{"compound": "CoNbCl6", "space_group": "R3", "method": "r2SCAN+U", "largest atomic moment [μB]": 2.65, "magnetisation [T]": 0.00}